Computed values

ωB97M-V//ωB97X-D3(BJ) run on gas-phase dissociation Ge(CH2SiMe3)Cl3⁻ → GeCl3 + CH2SiMe3⁻ (remark: not checked against measurements) finished: dissociation energy at 0 K = 3.86 eV
ωB97M-V//ωB97X-D3(BJ) run on the gas-phase dissociation InH2(NH3)⁺ → InH2⁺ + NH3 (remark: not checked against measurements) finished: dissociation energy at 0 K = 1.65 eV